| Formula | System | Theory | Remark | Result |
|---|---|---|---|---|
| HBr adsorbed on Si(100)-(2×1), with one NH2 and one H on each dimer, and every NH2 on the same side of the row | coverage 0.85 per nm², intact | r2SCAN+rVV10 | at best metastable, as a reacted form is lower in r2SCAN+rVV10 | slab deformation energy 0.03 eV; adsorbate contribution to the deformation energy 0.01 eV; adsorbate-surface interaction energy relative to the deformed fragments -0.31 eV; nonlocal correlation contribution to the adsorption energy (dispersion) -0.11 eV; ΔE_ZPE on adsorption 0.03 eV; largest harmonic wavenumber of the adsorbed species 2315 cm^-1 |
| a-InGaZnO (In:Ga:Zn = 1:1:2) | Zn atom (bonded to 4 O at 1.90 to 2.04 Å), defect-free, quenched sample 2 | r2SCAN | such values missed their lab check; a learned potential made the glass; the sign means little, as η is near 1 | nuclear quadrupole coupling constant C_Q of ⁶⁷Zn -17.7 MHz; asymmetry parameter η of the electric field gradient tensor 0.98 |
| a-InGaZnO (In:Ga:Zn = 3:1:2) | O atom (bonded to 3 In and 1 Ga; 3.04 Å from the defect) at interstitial H (charge -1; as H on metal; nearest metals In at 1.8 Å, Zn at 1.8 Å, In at 2.8 Å, Zn at 2.8 Å and Zn at 3.0 Å) | LAK on r2SCAN geometries | such values missed their lab check; a learned potential made the glass; usually not the lowest form at this charge; includes a lasting rearrangement of the glass | C_Q (e²qQ/h) of ¹⁷O 3.28 MHz |
| amorphous SiO2 capped with amorphous Y2O3 | O atom (bonded to 1 Si at 1.62 Å and 2 Y at 2.24 to 2.64 Å; 1.0 Å into the amorphous Y2O3 from the interface) in a stack | r2SCAN ΔSCF on HSE06 geometries | atoms' shifts narrowly missed their lab check; one small model of the interface | ΔBE(O 1s) vs. the amorphous Y2O3 interior mean 1.04 eV |